{"formula": "transition state of the gas-phase ligand exchange Ru(MeCp)2 + AlCl3 → Ru(MeCp)Cl + Al(MeCp)Cl2", "case": "step 1 of the 2-step singlet mechanism", "xc": "ωB97X-D3(BJ)", "Al-C distance (bond that the reaction forms) [Å]": 2.02, "Al-C Mayer bond order (bond that the reaction forms)": 0.74}